Simulation summary

formula & symmetry & functional & theoretical band gap [eV] \\
\hline
ZnMn4Se8 & F-43m & HSE & 0.00 \\
Ga$_{4}$Ti$_{3}$Zr$_{2}$ & P2$_{1}$/c & r²SCAN & 0.00 \\
IrFeAs$_{6}$ & C2/m & HSE & 0.00 \\
KCe2S4 & Pnma & r2SCAN+rVV10 & 0.00 \\